At the r²SCAN level, Mg on Ga's site next to interstitial H in beta-Ga2O3 (C2/m) (charge 0, at a 6-fold site of Ga, C1 symmetry, local vibrational mode: the highest of 2, mainly a stretch of O-H) shows a fraction of the mode's kinetic energy localized on the defect's H atom of 0.94 and a modal KE fraction (O neighbour, 0.98 Å from defect H) of 0.06.
According to RPBE//r2SCAN+rVV10, bis(dimethylamino)dimethylsilane adsorbed on clean Cu(111) (0.88 nm² cell) (remark: not checked against measurements) has a non-dissociative adsorption energy (negative if bound) of 1.22 eV.
At the r²SCAN level, a Ga atom (bonded to 4 O; 2.29 Å from the defect) at interstitial H (charge +1; as a hydroxyl; nearest metals Ga at 2.3 Å, Ga at 2.5 Å, Zn at 2.7 Å, Ga at 3.3 Å and In at 3.3 Å) in amorphous InGaZnO_x (In/Ga/Zn molar ratio 2/1/2) (remark: such values missed their lab check; a learned potential made the glass; includes a lasting rearrangement of the glass) shows a ⁷¹Ga C_Q of 20.5 MHz and a η_Q of 0.69.
According to PBEsol ΔSCF on HSE06 geometries, a Ga atom (bonded to 3 O at 1.82 to 1.84 Å and 1 N at 1.86 Å; bonded to the added N; 6.8 Å into the amorphous InGa3Zn2O8 from the interface) at an O vacancy with added N (charge -1; 6.2 Å into the amorphous InGa3Zn2O8 from the interface) in a stack of amorphous HfO2/amorphous InGa3Zn2O8 heterostructure (remark: atoms' shifts narrowly missed their lab check; one small model of the interface; includes a wider rearrangement of the stack) has a ΔBE (Ga 2p, same atom, with defect minus without) of -0.75 eV, a Ga 2p chemical shift due to initial-state effects, relative to the same atom in the defect-free system of -0.55 eV and a final-state contribution to the Ga 2p core-level shift relative to the same atom without the defect of -0.20 eV.
At the r²SCAN level, Ti-doped polar orthorhombic HfO2 (Pca2₁) with Ti on 6.25% of cation sites ((111) film at 0% biaxial strain, one quasi-random Hf30Ti2O64 cell, single domain, axis 1 the long one and 3 along the polarization as counted from fluorite) (remark: not checked against measurements) shows an e33 of -1.64 C m⁻², an e31 of -2.78 C m⁻², an e32 of -1.93 C m⁻², an e15 of -0.51 C m⁻² and an e24 of 0.58 C m⁻².
According to r2SCAN+rVV10//rev-vdW-DF2, SiH2Br_ad → SiHBr_ad + H_ad on TiSi2(021) (C49 phase, Si termination, axes b > c > a) (remark: not checked against measurements) has a reaction energy at infinite separation of the adsorbed species of -0.29 eV.
At the HISS level, interstitial O in amorphous InGaZnO4 of low density (5.53 g/cm³) (at a site where it rests at charge 0 as a peroxide ion, with O bonded to Zn at 2.00 Å, In at 2.12 Å, Zn at 2.35 Å, In at 2.64 Å, and O bonded to In at 2.09 Å) (remark: a learned potential made the glass; not checked against measurements, and a related check on crystals missed; one site in one model) shows a (2−/0) CTL below the CBM of 2.03 eV and a (2−/0) CTL above the VBM of 1.39 eV.
At the rev-vdW-DF2 level, Hf(NH2)(HF)F/HfN(100) with mixed Hf/N termination (remark: the program warned about an electronic state; some starts fell apart, so it may be short-lived) shows a sum of net atomic Bader charges over the adsorbate of -0.25 e, a ΔΦ_ads at an area of 1.03 nm² per adsorbate of -0.02 eV and a largest harmonic frequency of the adsorbed species of 3394 cm^-1.
At the PW6B95-D3(BJ)//ωB97X-D3(BJ) level, the product complex for HF + Si(OCH3)(OSiH3)3 → CH3OH + SiF(OSiH3)3 in the gas phase (singlet; second reactant: a molecular model of a methoxy group; surface modeled: silica) (remark: not checked against measurements) shows a relative enthalpy at 298 K (vs. separated reactants) of -67.6 kJ mol⁻¹.
According to ωB97M-V//ωB97X-D3(BJ), electron-impact dissociative attachment of ReCl5 gas forming ReCl4 and Cl⁻ (remark: not checked against measurements) has a thermodynamic threshold (T = 0 K) of -1.04 eV.
According to HSE06-D3(BJ)//r2SCAN+rVV10 with a ωB97M-V cluster correction, the etch step (*Si)SiBr3 + H2O(g) → *SiH + SiBr3(OH)(g) (H2O breaking the last Si-Si back bond) on (111) surface of silicon with every outermost atom terminated by a single hydrogen atom (1.15 nm² cell) (remark: not checked against measurements) has an adsorption energy E_ads before reaction (negative = exothermic) of -0.18 eV, a net energy change from isolated reactants to isolated products of -0.42 eV, a reaction energy ΔE_r (free reactants to adsorbed products, desorption excluded) of -0.85 eV and a desorption energy of the gas-phase product of 0.43 eV.
According to DD-RSH-CAM, Cr on Si's site in α-quartz SiO2 (P3221) (remark: less sure for a partly filled d or f shell; the carriers may be the host's own; a charge may not be stable; the host's gap may be too wide; this method missed its lab check) has a (+/2+) CTL above the VBM of 0.44 eV and a (+/2+) CTL below the CBM of 10.49 eV.
At the r2SCAN+rVV10 level, the reaction N-SiH2Cl* + H → N-SiHCl* + H2 (hydrogen abstraction by a radical; following N-H* + SiH2Cl2 → N-SiH2Cl* + HCl; the grafted Si is bonded to one NH of the surface) on β-Si3N4 (0001) surface with NH2 and NH densities of 6.0 and 6.0 nm⁻², respectively (1.50 nm² cell) shows a zero-point vibrational contribution to the activation energy out of the adsorbed precursor state of -0.04 eV, a ΔE_ZPE of the TS with respect to the separated reactants of -0.01 eV, a ZPE contribution to the adsorption energy of the precursor state before reaction of 0.03 eV and a zero-point vibrational contribution to the energy of reaction, from isolated reactants to isolated products of 0.02 eV.
According to PBE0-D3(BJ)/SMD//B3LYP-D4 with no outer waters, the complexation of aqueous [SiF(OH)3] by HF to form [SiF2(OH)2] with loss of H2O (remark: not checked against measurements, and ωB97M-V/SMD's mean absolute error on binding constants is 8.1 log units) has a logarithm of the equilibrium constant (log_10 K) at 25 °C of 4.6.
At the GGA-PBEsol level, an anatase TiO2 supercell of 8 formula units with 4 Al and 4 Ta substituting for Ti (lowest arrangement found, stress-free, space group P2/c, the ideal anatase cell's axes a ≤ b, single domain at 0 K and fixed strain) (remark: the same calculation in r2SCAN+rVV10 missed its lab check) shows a relative permittivity ε_r in the c direction from the D–E chord between ±1 MV/cm of 14.7, a field-induced polarization at 1 MV/cm along the c axis of 1.21 μC cm⁻² and a dielectric energy density at an applied field of 1 MV/cm in the c direction of 0.60 J/cm³.
According to r²SCAN, Er on Si's site in 4H-SiC (P63mc) (on the 2a site with 4 C neighbours at a mean 1.88 Å) has a Bader charge on Er for defect charge state q = +1 of 1.77 e, a Bader charge on Er for defect charge state q = 0 of 1.74 e and a Bader charge on Er for defect charge state q = -1 of 1.73 e.
According to rev-vdW-DF2, the C(CHCH)CHCHCHCHCH ring adsorbed on Mo(111) (remark: this method missed its lab check) has a ΔE_form (ref. CH4(g) and H2(g)) of 6.28 eV.
According to B3LYP-D4/C-PCM, the second transition state in the aqueous cleavage of the Si-Si bond of SiH(SiH3)2-SiH3 (a cluster model of silicon) by water (helped by H3PO4) (3 further explicit waters, etchant at 1 mol/L, associative path; at this point: Si-Si breaks and H transfer) has an interatomic distance r(Si-Si) for the bond to the departing group of 3.449 angstrom and an imaginary frequency magnitude of 218 cm^-1.
According to r2SCAN+rVV10, rutile-phase TiO2 ((101) film at 0% biaxial strain, space group P42/mnm) (remark: not checked against measurements) has an average bond length d_av of Ti of 1.954 angstrom, a d_min of Ti bonds of 1.945 angstrom, a CN_eff(Ti) of 6, a maximum displacement d_max of Ti from its ideal site of 0.00 angstrom and a maximum displacement d_max of O from its ideal site of 0.00 angstrom.
According to ωB97M-V//ωB97X-D3(BJ), I⁺ fragment ion production via e⁻ + PbI2 → PbI + I⁺ + 2e⁻ in the gas phase (remark: not checked against measurements) has a thermodynamic threshold (T = 0 K) of 12.49 eV.
At the ωB97M-V/SMD//B3LYP-D4 level, the aqueous cleavage of the Si-H bond of Si-H on the dimer of a nine-atom cage cut from Si(100) and capped with H (a cluster model of silicon) by OH⁻ (3 further explicit waters, etchant at 1 mol/L, associative path) (remark: this method missed its lab check; in ωB97M-V/SMD it lies below a neighboring minimum, so is no barrier from that side) shows a Gibbs free energy of TS3 (H transfer) relative to the separated reactants at 25 °C of 58.8 kJ mol⁻¹.
According to GGA-PBEsol, a random distribution of interstitial oxygen in ScAl3 (Pm-3m, no. 221) (12.0 per 100 lattice sites) has a density of states at the Fermi level of 0.37 states/(eV atom).
According to BEEF-vdW on rescaled rev-vdW-DF2 geometries, subsurface interstitial Si under the Rh(111) surface (1.8 Si atoms/nm², most stable site 2.15 to 4.3 Å deep) (remark: the same calculation in rev-vdW-DF2 missed its lab check on pure metals; metastable, as a structure with a displaced host atom lies lower) has an absorption energy (Si taken from solid Si, negative if exothermic) of 1.25 eV and an energy relative to adsorbed Si of 2.34 eV.
At the r2SCAN ΔSCF level, an O atom (of a hydroxyl; neighbours Zn at 1.97 Å (which has 4 O), Zn at 2.18 Å (4 O), In at 2.20 Å (6 O); H at 0.974 Å; 0.97 Å from the defect) at interstitial H (charge -1; as a hydroxyl; nearest metals Zn at 2.5 Å, Zn at 2.6 Å, In at 2.7 Å, Ga at 3.0 Å and Zn at 3.0 Å) in amorphous InGaZnO_x (In/Ga/Zn molar ratio 1/3/6) (remark: a learned potential made the glass; it may ionize in a larger cell; metals trap two of the electrons, and in HSE06 such forms are almost never as stable as charge +1; includes a lasting rearrangement of the glass; without the cell's charged background, about 0.2 eV higher per unit of positive charge) shows an E_B(O 1s) − ⟨E_B(O 1s, defect-free film)⟩ of 1.23 eV.